YbNaP2S6 (P-1, #2) was studied in r²SCAN+rVV10, where its mean Bader charge (Na) equals 0.88 e, its mean Bader charge (Yb) equals 1.66 e, its mean Bader charge (P) equals 1.42 e and its mean Bader charge (S) equals -0.90 e.
AlLiTeSe (Cc, #9) was studied in r²SCAN+rVV10, where its mean Bader charge (Li) equals 0.88 e, its mean Bader charge (Al) equals 2.13 e, its mean Bader charge (Te) equals -1.45 e and its mean Bader charge (Se) equals -1.57 e.
Within r2SCAN, Th8In (I4/mmm) is found to have a mean Bader charge (Th) of 0.13 e and a mean Bader charge (In) of -1.05 e.
NiY2La (Pnma, #62) was studied in r2SCAN, where its mean Bader charge (La) equals 0.65 e, its mean Bader charge (Y) equals 0.81 e and its mean Bader charge (Ni) equals -2.27 e.